transition-state theory on r2SCAN+rVV10 gives one CO2 molecule in SiO2 with an amorphous structure (one amorphous cell, at its Si8O8 ring bottleneck, nearest atom 2.31 Å from the center in the gas-free matrix, minimum penetrant–matrix distance C–O 2.62 Å) (remark: not checked against measurements; a learned potential made the glass; may hold only below about 10^4 Pa; uncertain by an order of magnitude or more; a real film may be far more permeable) a log10 of that cell's dilute-gas permeability in mol/(m s Pa) at 25 °C of -28.3.